{"formula": "DB_As (back bonds to 2 Ga + 1 Al) near the Al2O3/GaAs interface on the As-terminated (001) face of GaAs", "case": "1.0 Å into the GaAs from interface 2, the lower As-terminated (001) face of GaAs against Al2O3, total charge 0, reaction: As• + NH3 → As-NH2 + H", "xc": "r²SCAN+rVV10", "remark": "one path at one site in one model; the released atom ends up bonded, not free; not checked against measurements", "ΔE‡ (forward) [eV]": 1.37, "E_TS − E_FS [eV]": 1.45, "energy change of the reaction (products minus reactants) [eV]": -0.08}